First-principles data

* tetragonal AgCuZnGeTe<sub>4</sub> (I-4, tetragonal), biaxially strained by +2% in the (001) plane, cell otherwise fixed: HSE06 (remark: doubtful) theoretical band gap 0.27 eV
* rhombohedral InTlF<sub>6</sub> (R-3, rhombohedral): MS2 theoretical band gap 2.99 eV
* monoclinic C<sub>26</sub>H<sub>12</sub>Cl<sub>4</sub>GaS<sub>14</sub> (P2<sub>1</sub>/m, monoclinic): HSE06+D3(BJ) theoretical band gap 0.00 eV
* tetragonal ZnSnBi<sub>2</sub> (P4/mmm, tetragonal): LAK theoretical band gap 0.00 eV
* α-molybdenum diboride, -1.5% biaxial strain parallel to (11-20): HSE06 theoretical band gap 0.00 eV [experiment: unstrained MoB2 (hexagonal, P6/mmm): band gap 0 eV (metallic, no gap)]
* trigonal Ga<sub>3</sub>BN<sub>2</sub>P<sub>2</sub> (P3m1, trigonal), under 6 GPa pressure: r2SCAN theoretical band gap 0.00 eV
* monoclinic MgVI<sub>4</sub> (C2/m, monoclinic), uud state: LDA+U theoretical band gap 2.48 eV
* orthorhombic LiNaBi<sub>2</sub>Te<sub>4</sub> (Imma, orthorhombic), Imma site ordering, fraction of unlike pairs = 46%: evGW@r2SCAN theoretical band gap 1.86 eV